## Pd4TaTiZn2 (Cmmm, orthorhombic)
LDA results
remark: doubtful: it includes the strain energy of another functional's geometry
energy of mixing from TiPd2Zn and TaPd2Zn in the I4/mmm structure: -0.837 meV/atom